* MgLaScCd in F-43m: vdW-DF2 density of states within about 0.2 eV of the Fermi level 1.308 states/eV per atom, mean Fermi velocity 2.396 10⁵ m/s
* Mg2Hf2Zr in I4/mmm: vdW-DF3-opt1 density of states within about 0.2 eV of the Fermi level 0.684 states/eV per atom